Simulation summary

Formula & Space group & Case & Theory & Spin-up minus spin-down electron count in the atom's Voronoi cell [electrons] \\
\hline
diamond cubic Si & Fd-3m & Co on Si's site, charge -1, spin 1, about Cs symmetry, nucleus: Si with 1 Co at 2.33 Å and 3 Si at 2.34 to 2.37 Å, 2.33 Å from the atom with the most spin & r²SCAN on HSE06 geometries & -0.045 \\